## TlSe-type TlInS₂
r2SCAN+rVV10 results
remark: with spin-orbit coupling
decomposition energy (negative if stable): 33 meV atom⁻¹

## Ti₄TaRe (P4/mmm)
DFT (r2SCAN) results
remark: with spin-orbit coupling
decomposition energy (negative if stable): 91 meV atom⁻¹

## Ti₄TaN₄ (I4/m)
DFT (r2SCAN) results
remark: with spin-orbit coupling
decomposition energy (negative if stable): 42 meV atom⁻¹